At the r²SCAN level, an O atom (bonded to 2 Ga and 1 Zn; 2.87 Å from the defect) at interstitial H (charge -1; as H on metal; nearest metals Ga at 1.6 Å, Ga at 2.7 Å, Ga at 3.2 Å, Ga at 3.2 Å and Zn at 3.4 Å) in amorphous Ga-Zn oxide (Ga:Zn = 5:1) (remark: not checked against measurements; a learned potential made the glass; usually not the lowest form at this charge; includes a lasting rearrangement of the glass; without the cell's charged background, about 0.2 eV higher per unit of positive charge; with the core hole its sign may differ) shows an initial-state O 1s binding energy relative to the average for oxygen in the defect-free film of -0.23 eV and an initial-state ΔBE(O 1s) vs. the same atom without the defect of -0.14 eV.